We ran r²SCAN on Cu2SiS3 in Imm2 and found that its field gradient Vzz (Cu) is 1.81 ×10²¹ V/m², its field gradient's asymmetry (Cu) is 0.40, its quadrupole coupling size (Cu) is 9.62 MHz, its highest NQR line (Cu) is 4.94 MHz, its field gradient Vzz (Si) is -3.96 ×10²¹ V/m² and its field gradient's asymmetry (Si) is 0.36.